{"compound": "monoclinic Ni₂Cu₃Ag₃Al₂", "space_group": "Pm, No. 6", "method": "PBEsol+SOC", "magnetic moment [μ_B/atom]": 0.04}
{"compound": "tetragonal Ti₂FeCo", "space_group": "P4/mmm, No. 123", "system": "on the lattice of Ti2FeIr", "method": "DFT-PBEsol", "magnetic moment [μ_B/atom]": 0.23}